DFT results

the gas-phase reaction BH2(vinyl) → BH3 + C2H2 was studied in ωB97M-V, where its magnitude of the transition state's imaginary frequency equals 341 cm-1, its C-H distance in the transition state (breaking bond) equals 1.871 Å, its B-C distance in the transition state (breaking bond) equals 1.750 Å and its B-H distance in the transition state (forming bond) equals 1.223 Å.